Simulation summary

r²SCAN-L gives Y2Zn2Cu [C2/m] (on the lattice of La2Zn2Cu) a density of states within about 0.2 eV of the Fermi level of 0.780 states/eV per atom.
HSE06+D3(BJ) predicts that Mo2NbS3Se3 [P3m1, no. 156] (uniaxial [1-100] strain of -0.5%) has a density of states within about 0.2 eV of the Fermi level of 0.201 states/eV per atom.
r²SCAN+rVV10 gives Sr4AuHg3 [Pmm2] a density of states within about 0.2 eV of the Fermi level of 0.800 states/eV per atom.
r²SCAN gives DyFe3B2 [P6/mmm] (+4.5% shear strain between [11-20] and [0001]) a density of states within about 0.2 eV of the Fermi level of 0.927 states/eV per atom, a spin polarisation near the Fermi level of -73.08 % and a largest spin moment on one atom of 4.630 μB.
rev-vdW-DF2 predicts that ZnAuY2 [Fm-3m, no. 225] has a density of states within about 0.2 eV of the Fermi level of 0.734 states/eV per atom and a mean Fermi velocity of 4.083 10⁵ m/s.
HSE gives Ti5C2N3 [Immm] (-3% biaxial strain in the (001) plane) a density of states within about 0.2 eV of the Fermi level of 0.275 states/eV per atom, an energy relative to the unstrained cell of 36.91 meV/atom and a mean in-plane stress, positive in tension of -21.66 GPa.
GGA-PBEsol predicts that Zr4NiCu [I422] has a density of states within about 0.2 eV of the Fermi level of 1.037 states/eV per atom.
DFT-LDA gives Sn2Cu3NiCo2 [Pm, no. 6] a density of states within about 0.2 eV of the Fermi level of 0.808 states/eV per atom, a spin polarisation near the Fermi level of -34.21 % and a largest spin moment on one atom of 0.842 μB.